{"formula": "the gas-phase dissociative electron attachment e⁻ + AsHBr2 → AsBr2⁻ + H", "xc": "r2SCAN-D4//ωB97X-D3(BJ)", "remark": "not checked against measurements; a ground state's spin is unsure", "thermochemical threshold Eth(0 K) [eV]": 0.91}
{"formula": "gas-phase reaction e + SnH3(SH) → SH⁺ + SnH3 + 2e", "xc": "PBE0-D3(BJ)//ωB97X-D3(BJ)", "remark": "not checked against measurements", "thermochemical threshold Eth(0 K) [eV]": 13.43}
{"formula": "dissociative electron attachment to gas-phase AuCl(N2) yielding Cl⁻ and Au(N2)", "xc": "ωB97M-V//ωB97X-D3(BJ)", "remark": "not checked against measurements; a ligand is only loosely held, with no true bond", "thermochemical threshold Eth(0 K) [eV]": 0.45}
{"formula": "gas-phase ion-pair formation e⁻ + tBuCl → tBu⁺ + Cl⁻ + e⁻", "case": "parent molecule: tert-butyl chloride", "xc": "ωB97M-V//ωB97X-D3(BJ)", "remark": "not checked against measurements", "thermochemical threshold Eth(0 K) [eV]": 6.64}
{"formula": "the gas-phase dissociative ionization e⁻ + CF3CF=CHF → CHF=CF⁺ + CF3 + 2 e⁻", "case": "parent molecule: (Z)-1,2,3,3,3-pentafluoropropene", "xc": "r2SCAN-D4//ωB97X-D3(BJ)", "remark": "a ground state's spin is unsure", "thermochemical threshold Eth(0 K) [eV]": 14.23}
{"formula": "Cl atom loss on electron ionization of gaseous Ta(CF3)Cl4 leaving a rearranged Ta(CF3)Cl3⁺ cation and 2 free electrons", "xc": "PBE0-D3(BJ)//ωB97X-D3(BJ)", "remark": "not checked against measurements", "thermochemical threshold Eth(0 K) [eV]": 10.56}
{"formula": "gas-phase DEA reaction (SiF3)2O + e⁻ → SiF3OSiF2⁻ + F", "case": "parent molecule: hexafluorodisiloxane", "xc": "B2GP-PLYP-D3(BJ)//ωB97X-D3(BJ)", "remark": "not checked against measurements", "thermochemical threshold Eth(0 K) [eV]": 4.33}
{"formula": "gas-phase dissociative electron attachment e⁻ + ZnMe(OH) → Zn(OH) + CH3⁻", "xc": "B2GP-PLYP-D3(BJ)//ωB97X-D3(BJ)", "remark": "not checked against measurements", "thermochemical threshold Eth(0 K) [eV]": 3.21}
{"formula": "capture of a free electron by vapor-phase FeI(CO)4 with dissociation to FeI(CO)3⁻ + CO", "xc": "ωB97M-V//ωB97X-D3(BJ)", "remark": "not checked against measurements; the double hybrid and the other functionals disagree; a ground state's spin is unsure", "thermochemical threshold Eth(0 K) [eV]": -1.64}
{"formula": "the gas-phase dissociative ionization e⁻ + GeH2FCl → GeHFCl⁺ + H + 2 e⁻", "xc": "PBE0-D3(BJ)//ωB97X-D3(BJ)", "remark": "not checked against measurements", "thermochemical threshold Eth(0 K) [eV]": 11.88}
{"formula": "gas-phase ion-pair dissociation e⁻ + SiH2FI → SiHFI⁺ + H⁻ + e⁻", "xc": "PBE0-D3(BJ)//ωB97X-D3(BJ)", "remark": "not checked against measurements", "thermochemical threshold Eth(0 K) [eV]": 10.91}
{"formula": "the gas-phase dissociative electron attachment e⁻ + CO → C + O⁻", "xc": "PBE0-D3(BJ)//ωB97X-D3(BJ)", "remark": "not checked against measurements", "thermochemical threshold Eth(0 K) [eV]": 9.56}
{"formula": "electron-capture-induced dissociation of vapor-phase Rh(OAc) into OAc and Rh⁻", "xc": "B2GP-PLYP-D3(BJ)//ωB97X-D3(BJ)", "remark": "not checked against measurements; an atom's spin-orbit lowering may be too small", "thermochemical threshold Eth(0 K) [eV]": 2.57}
{"formula": "the gas-phase dissociative ionization e⁻ + iPrNH2 → CH3CHNH2⁺ + CH3 + 2 e⁻", "case": "parent molecule: isopropylamine", "xc": "CCSD(T)//ωB97X-D3(BJ)", "thermochemical threshold Eth(0 K) [eV]": 9.19}
{"formula": "dissociative electron attachment to gas-phase AsCl2(SH) yielding Cl⁻ and AsCl(SH)", "xc": "B2GP-PLYP-D3(BJ)//ωB97X-D3(BJ)", "remark": "not checked against measurements", "thermochemical threshold Eth(0 K) [eV]": -0.42}
{"formula": "the gas-phase dissociative ionization e⁻ + MgI → Mg + I⁺ + 2 e⁻", "xc": "PBE0-D3(BJ)//ωB97X-D3(BJ)", "remark": "not checked against measurements", "thermochemical threshold Eth(0 K) [eV]": 12.42}
{"formula": "gas-phase dissociative electron attachment e⁻ + SbEt2 → SbEt + C2H5⁻", "xc": "CCSD(T)//ωB97X-D3(BJ)", "remark": "not checked against measurements", "thermochemical threshold Eth(0 K) [eV]": 2.30}
{"formula": "the gas-phase dissociative ionization e⁻ + ZnH(NMe2) → ZnH⁺ + NMe2 + 2 e⁻", "xc": "CCSD(T)//ωB97X-D3(BJ)", "remark": "not checked against measurements", "thermochemical threshold Eth(0 K) [eV]": 11.02}
{"formula": "dissociative electron attachment to gas-phase HCHO yielding H⁻ and HCO", "xc": "PBE0-D3(BJ)//ωB97X-D3(BJ)", "remark": "not checked against measurements", "thermochemical threshold Eth(0 K) [eV]": 3.03}
{"formula": "gas-phase ion-pair formation e⁻ + PtMe3(OH) → PtMe2(OH)⁻ + CH3⁺ + e⁻", "xc": "ωB97M-V//ωB97X-D3(BJ)", "remark": "not checked against measurements", "thermochemical threshold Eth(0 K) [eV]": 9.56}
{"formula": "gas-phase dissociative electron attachment e⁻ + TMCTS → C3H13O4Si4⁻ (SMILES C[SiH]1O[SiH]O[SiH](C)O[SiH](C)O1) + CH3", "case": "parent molecule: 2,4,6,8-tetramethylcyclotetrasiloxane", "xc": "ωB97M-V//ωB97X-D3(BJ)", "remark": "not checked against measurements", "thermochemical threshold Eth(0 K) [eV]": 2.42}
{"formula": "the gas-phase dissociative ionization e⁻ + BH2(OH2) → BH(OH2) + H⁺ + 2 e⁻", "xc": "PBE0-D3(BJ)//ωB97X-D3(BJ)", "remark": "not checked against measurements; a structure keeps a stray imaginary mode; the neutral has a lower form", "thermochemical threshold Eth(0 K) [eV]": 17.54}
{"formula": "gas-phase dissociative electron attachment e⁻ + AlCl2(StBu) → AlCl2⁻ + StBu", "xc": "PBE0-D3(BJ)//ωB97X-D3(BJ)", "remark": "not checked against measurements", "thermochemical threshold Eth(0 K) [eV]": 1.50}
{"formula": "electron attachment to an isolated GeH3(NCO) molecule with dissociation into neutral GeH3 and the NCO⁻ anion", "xc": "B2GP-PLYP-D3(BJ)//ωB97X-D3(BJ)", "remark": "not checked against measurements", "thermochemical threshold Eth(0 K) [eV]": 0.71}
{"formula": "gas-phase DEA reaction FeOF2 + e⁻ → FeF2⁻ + O", "xc": "PBE0-D3(BJ)//ωB97X-D3(BJ)", "remark": "not checked against measurements; the double hybrid and the other functionals disagree", "thermochemical threshold Eth(0 K) [eV]": 0.75}
{"formula": "gas-phase reaction e + InCl(OH) → In(OH) + Cl⁺ + 2e", "xc": "B2GP-PLYP-D3(BJ)//ωB97X-D3(BJ)", "remark": "not checked against measurements", "thermochemical threshold Eth(0 K) [eV]": 14.79}
{"formula": "gas-phase dissociative ionization e⁻ + (CH2SiH2)3 → C3H11Si3 (SMILES [CH]1[SiH2]C[SiH2]C[SiH2]1) + H⁺ + 2 e⁻", "case": "parent molecule: 1,3,5-trisilacyclohexane", "xc": "B2GP-PLYP-D3(BJ)//ωB97X-D3(BJ)", "remark": "not checked against measurements", "thermochemical threshold Eth(0 K) [eV]": 17.70}
{"formula": "electron attachment to an isolated ScBr2(NH2) molecule with dissociation into neutral ScBr2 and the NH2⁻ anion", "xc": "B2GP-PLYP-D3(BJ)//ωB97X-D3(BJ)", "remark": "not checked against measurements", "thermochemical threshold Eth(0 K) [eV]": 3.82}
{"formula": "the gas-phase ion-pair formation e⁻ + FeF(CO) → Fe(CO)⁺ + F⁻ + e⁻", "xc": "ωB97M-V//ωB97X-D3(BJ)", "remark": "not checked against measurements; unsure, as CCSD(T) disagrees", "thermochemical threshold Eth(0 K) [eV]": 8.78}
{"formula": "gas-phase dissociative electron attachment e⁻ + Ru(dmbd)(CO)2 → Ru(CO)2⁻ + dmbd", "case": "dmbd: 2,3-dimethylbutadiene", "xc": "r2SCAN-D4//ωB97X-D3(BJ)", "remark": "not checked against measurements", "thermochemical threshold Eth(0 K) [eV]": 1.35}
{"formula": "the gas-phase ion-pair formation e⁻ + LaI3 → LaI2⁺ + I⁻ + e⁻", "xc": "B2GP-PLYP-D3(BJ)//ωB97X-D3(BJ)", "remark": "not checked against measurements", "thermochemical threshold Eth(0 K) [eV]": 6.83}
{"formula": "the gas-phase ion-pair formation e⁻ + InCl3(OH2) → InCl2(OH2)⁺ + Cl⁻ + e⁻", "xc": "r2SCAN-D4//ωB97X-D3(BJ)", "remark": "not checked against measurements", "thermochemical threshold Eth(0 K) [eV]": 7.58}